We ran r2SCAN+rVV10 on barićite (Mg3(PO4)2·8H2O) and found that its effective hole mass along the crystallographic c axis is 6.8 m₀, its mh* normal to the bc plane is 26 m₀ and its hole effective mass along the b axis is 32 m₀.
When PtCoV2 in P4/mmm is calculated with DFT (r2SCAN), the plasma frequency is 5.48 eV, the √⟨v_F²⟩ is 4.29 ×10⁵ m/s, the figure of merit ρ0λ is 7.63 ×10⁻¹⁶ Ω m², the minimum unscreened plasma frequency is 4.58 eV, the maximum plasma energy ħω_p is 5.87 eV and the figure of merit ρλ along the optimal transport axis is 6.17 ×10⁻¹⁶ Ω m².
When Fe4CaBaO8 in P-31m is calculated with r2SCAN+U shifted to the HSE06 gap, the refractive index perpendicular to the c axis at 589 nm is 2.04 and the refractive index for 589 nm light polarised parallel to the c-axis is 2.07.
When Bi2Ba5O10 in Cc is calculated with DFT (r2SCAN), the n(O 2p) per atom summed over filled states is 5.2 and the oxygen 2p band centre (filled states only, valence band top at zero) is -1.85 eV.